## triclinic MoS₆W₂ (space group P1), Nb_Mo, 1 out of 4
PBE+D3(BJ) results
calculated largest eigenvalue gap in the neighborhood of the Fermi level: 0.788 eV
calculated ε(lowest unoccupied) − ε(highest occupied): 0.000 eV